Simulation summary

Ca2PdAl3 (P63/mmc) by HSE06 (remark: doubtful: it includes the strain energy of another functional's geometry) → formation energy -0.61 eV atom⁻¹
α-CV$_2$ by r²SCAN → formation energy -0.60 eV atom⁻¹ [experiment: CV2 (phase not stated): formation enthalpy = -0.50881 eV/atom (298 K)]
Sr$_2$Co$_3$O$_5$ (Immm) by r²SCAN (remark: doubtful: it includes the strain energy of another functional's geometry) → formation energy -1.83 eV atom⁻¹
Sc$_5$Bi$_2$Sb$_2$Te (C2/m) by MACE-MPA-0 (machine-learned potential) → formation energy -0.89 eV atom⁻¹